First-principles data

## Hf₄CoAg (space group P4/mmm)
SevenNet-l3i5 (machine-learned potential) results
E_f: -0.19 eV atom⁻¹

## Zn₂Al (space group Cmmm)
PET-MAD-S 1.6 (machine-learned potential) results
E_f: 0.03 eV atom⁻¹

## BaSrRh₂Co₂As₄ (space group C222)
AM05 results
remark: doubtful: it includes the strain energy of another functional's geometry
E_f: -0.69 eV atom⁻¹

## Ag₂In (space group C2/c)
HSE06 hybrid DFT results
remark: doubtful: it includes the strain energy of another functional's geometry
E_f: -0.06 eV atom⁻¹

## LaCuSi₃ (space group I4mm)
vdW-DF2 results
E_f: -0.18 eV atom⁻¹

## Pb3Cd2S3Te2 (space group R3m)
DFT (PBEsol) results
E_f: -0.43 eV atom⁻¹

## ZnHg3Se4 (space group R3m)
rSCAN results
remark: doubtful: it includes the strain energy of another functional's geometry
E_f: -0.37 eV atom⁻¹

## Cd₂Pb₃S₂Te₃ (space group R3m)
DFT-LDA results
E_f: -0.29 eV atom⁻¹

## Cd2SeTe (space group P3m1)
DFT (PBEsol) results
E_f: -0.46 eV atom⁻¹

## MgZn₅O₆ (space group P31m)
r2SCAN meta-GGA results
E_f: -1.84 eV atom⁻¹

## PdIn₂ (space group Fm3̄m)
BEEF-vdW results
E_f: -0.35 eV atom⁻¹

## HgGaAlTe₄ (space group I4̄)
DFT (PBEsol) results
E_f: -0.30 eV atom⁻¹

## Rb₂Na₂MgZn₃As₄ (space group Fmm2)
rev-vdW-DF2 results
remark: doubtful: it includes the strain energy of another functional's geometry
E_f: -0.44 eV atom⁻¹

## HgGaAlSeTe₃ (space group P1)
HSE06 hybrid DFT results
E_f: -0.52 eV atom⁻¹

## LaLu₃Se₄F₄ (space group Imm2)
r2SCAN meta-GGA results
E_f: -3.08 eV atom⁻¹

## Hf₄AgCu (space group P4/mmm)
SevenNet-0 (machine-learned potential) results
E_f: -0.14 eV atom⁻¹